Computed values

compound, symmetry, case, method, frequency ω at which the normalized cumulative κL of 100 nm grains reaches 50% [cm⁻¹], frequency ω at which the normalized cumulative κL of 100 nm grains reaches 90% [cm⁻¹]
NASICON-type calcium titanium phosphate, -, T = 300 K, r2SCAN, 104, 384
MgTiRhGa, "F-43m, no. 216", T = 600 K, r2SCAN, 90, 156
Ni2FeNbO6, R3, at 300 K, r2SCAN+U, 100, 213
AgMn2InSe4, I-42m, at 300 K, r2SCAN+rVV10, 43, 107
Li4Al3Ge3O12Br sodalite, -, T = 300 K, r2SCAN, 58, 161
BiCoO(PO4), "P21/c, no. 14", T = 600 K, r2SCAN+U, 48, 379
Ge2O3, R-3, at 300 K, r2SCAN+rVV10, 78, 188
KSmF4, "Pnma, no. 62", T = 600 K, r2SCAN, 60, 157
Ag3In2(PO4)3, "C2/c, no. 15", T = 300 K, r2SCAN, 82, 357
Be2TeSe, I-42d, at 300 K, r2SCAN, 101, 158
barium gallate, "Ama2, no. 40", T = 300 K, r2SCAN, 70, 306
aragonite-type europium(II) carbonate, -, T = 300 K, r2SCAN, 58, 184